[PBEsol] Zn2GaAl (C2/m) (remark: doubtful: the k-mesh, or the interpolation on it, may be too coarse): N(E) within ~0.2 eV of E_F = 0.288 states/eV per atom, average v_F = 13.74 10⁵ m/s
[GFN1-xTB (tight binding)] Zr2YSe4 (P2/m) (remark: doubtful: it relaxed to a cell whose proportions differ from the given one's by over 8%): N(E) within ~0.2 eV of E_F = 4.095 states/eV per atom
[r2SCAN-L] Pt5CuP (P4/mmm), +0.75% biaxial strain in the (001) plane: N(E) within ~0.2 eV of E_F = 0.779 states/eV per atom
[PBEsol] HfRh4Ag2Si (P4/mmm): N(E) within ~0.2 eV of E_F = 0.590 states/eV per atom, Voigt–Reuss–Hill shear modulus = 51.20 GPa, Young's modulus (Voigt–Reuss–Hill average) = 142.2 GPa, elastic modulus C11 = 283.6 GPa, elastic modulus C12 = 144.6 GPa, elastic modulus C13 = 203.7 GPa
[OFR2] ScAgGa (P-6m2): N(E) within ~0.2 eV of E_F = 0.695 states/eV per atom, average v_F = 4.382 10⁵ m/s
[LDA] NiAgGa4 (P4/mmm), -3% uniaxial strain along [001]: N(E) within ~0.2 eV of E_F = 0.342 states/eV per atom
[r2SCAN] Hf2PtNiSi4 (Pm), +0.75% biaxial strain in the (001) plane: N(E) within ~0.2 eV of E_F = 0.267 states/eV per atom, strain-induced change in total energy = 1.207 meV per atom, half-trace of the in-plane stress tensor (compression negative) = 1.670 GPa
[LDA] CsVSb (P4/nmm): N(E) within ~0.2 eV of E_F = 1.127 states/eV per atom, max. atomic spin moment m_s = 0.000 μB
[WC] BaBiSeS (R3m): N(E) within ~0.2 eV of E_F = 0.465 states/eV per atom, average v_F = 4.524 10⁵ m/s
[r2SCAN] FeCoPdNi (P2/m): N(E) within ~0.2 eV of E_F = 0.686 states/eV per atom, average v_F = 3.934 10⁵ m/s, spin polarization ratio near the Fermi energy = -59.33 %, max. atomic spin moment m_s = 3.081 μB
[PBEsol] TiTaGaC (P-3m1), on the lattice of HfTaGaC: N(E) within ~0.2 eV of E_F = 0.332 states/eV per atom
[MS-B86bl] CuInSb (I4mm): N(E) within ~0.2 eV of E_F = 0.417 states/eV per atom
[TM] Co3SiTe4 (I-42m): N(E) within ~0.2 eV of E_F = 1.083 states/eV per atom
[MS2] MnCN2 (P6_3/mmc), on the lattice of CoCN2: N(E) within ~0.2 eV of E_F = 0.222 states/eV per atom, spin polarization ratio near the Fermi energy = -22.02 %, max. atomic spin moment m_s = 1.028 μB
[r2SCAN] VWCN (P3m1), +1.6% uniaxial strain along [1-100]: N(E) within ~0.2 eV of E_F = 0.532 states/eV per atom, strain-induced change in total energy = 3.200 meV per atom, uniaxial stress (+ tensile, − compressive) = 6.099 GPa
[rev-vdW-DF2] CuBi (Pmma): N(E) within ~0.2 eV of E_F = 0.350 states/eV per atom